DFT results

crystal & case & functional & remark & O K-edge XAS peak cross-section (1st of 4 peaks) [Mb] & O K-edge XANES peak height (absolute cross section, 2nd of 4 peaks) [Mb] & σ$_{abs}$ at the 3rd of 4 O K-edge peaks [Mb] & absolute height of the 4th of 4 oxygen K-edge XAS peaks [Mb] \\
\hline
InGaZnO$_{4}$ (amorphous, low density, 5.53 g/cm³) & O atom (neighbours Ga at 1.83 Å (which has 4 O), Ga at 1.92 Å (4 O), In at 2.06 Å (5 O); 1.38 Å from the defect) at an O vacancy (charge +2; the missing O was bonded to 1 In, 2 Ga and 1 Zn; nearest metals Ga at 2.1 Å, Ga at 2.2 Å, In at 2.5 Å, Zn at 2.8 Å and Ga at 3.7 Å), broadened by 1 eV, energy scale aligned to the experimental peak of ZnO & r²SCAN with half a core hole & not checked against measurements; a learned potential made the glass & 0.92 & 1.00 & 0.63 & 0.58 \\